First-principles data

When B₂Al₂N₃As (Cmm2) is calculated with GGA-PBEsol (remark: without LO-TO splitting), the highest zone-center phonon is 851 cm-1.
We ran SCAN+rVV10 on Cu2ZnIn2Se4S (Cm) (remark: doubtful: it includes the strain energy of another functional's geometry) and found that its energy of mixing from Cu2ZnIn2S5 and Cu2ZnIn2Se5 in the Cm structure is 0.295 meV/atom.